Calculated properties

At the PBEsol level, an atomically thin sheet of ZrTiSeS3O2 (remark: doubtful) shows an E_vac − E_VBM of 5.20 eV.

At the HSE06+D3(BJ) level, the (010) surface of In4AlP3Sb2 (space group R3m) (8.6 Å film) shows an E_vac − E_VBM of 5.35 eV.

According to PBEsol, the (001) surface plane of orthorhombic-II ZrO2 (film thickness 12.9 Å) has an E_vac − E_VBM of 7.62 eV.

At the HSE06@PBE level, the (001) surface plane of ordered Sn0.5Ge0.5O2 (space group No. 88) (film thickness 10.7 Å) shows an E_vac − E_VBM of 9.17 eV.

According to HSE06@PBE, the (11-20) surface plane of Ga2AlP2As (space group No. 156) (film thickness 3.9 Å) has an E_vac − E_VBM of 6.03 eV.

According to PBEsol, the (110) surface plane of γ-CuI (space group No. 216) (film thickness 18.9 Å) has an E_vac − E_VBM of 4.65 eV. In experiments on CuI (F-43m), the ionisation energy is 6 eV (photoemission threshold).

At the SCAN level, the (010) surface plane of Ga3P2As (space group No. 44) (film thickness 11.8 Å) shows an E_vac − E_VBM of 5.38 eV.

According to PBE+D3(BJ), a sheet of BiTeI (space group P3m1) (2 layers) (remark: doubtful) has an E_vac − E_VBM of 5.86 eV.

According to rev-vdW-DF2, the (10-10) surface of InScS3 (space group P63/mmc) (14.4 Å film) has an E_vac − E_VBM of 5.77 eV.

At the PBE0@PBE level, the (10-10) surface plane of GaN (film thickness 11.0 Å) shows an E_vac − E_VBM of 6.91 eV. As measured, GaN (P63mc) has an ionisation energy of 7.5 eV (p-type; sum of electron affinity and band gap).

According to PBEsol, the (11-20) surface of RbSbF6 (space group R-3) (11.6 Å film) has an E_vac − E_VBM of 9.64 eV.

At the PBE level, the (100) surface plane of CdZn2S2Se (space group No. 44) (film thickness 8.0 Å) shows an E_vac − E_VBM of 5.87 eV.

At the WC level, the (010) surface plane of cerussite (PbCO3) (space group No. 62) (film thickness 5.2 Å) shows an E_vac − E_VBM of 6.42 eV.

According to r2SCAN, the (001) surface plane of scheelite-type YAsO4 (film thickness 11.1 Å) has an E_vac − E_VBM of 7.70 eV.

At the HSE06@PBE level, a (11-20) thin film of InGaAlAs3 (slab thickness of about 8 Å, indexed in the ordered cell, As atoms nearest the surface replaced with P) shows an E_vac − E_VBM of 5.55 eV.

According to PBEsol, the (010) surface plane of SnGe2N4 (space group No. 11) (film thickness 4.8 Å) has an E_vac − E_VBM of 5.97 eV.